[SevenNet-l3i5 (machine-learned potential)] MoNb₁₂W₃ [I4/mmm]: shear modulus (Hill average) = 29.07 GPa, Young's modulus (Hill average) = 83.29 GPa, highest zone-centre vibration of the computed cell = 243.6 cm⁻¹, energy of mixing from Nb3Mo and Nb3W in the P4/mmm structure = 2.457 meV/atom, Poisson's ratio (Hill average) = 0.433, longitudinal speed of sound in a polycrystal = 4.888 km/s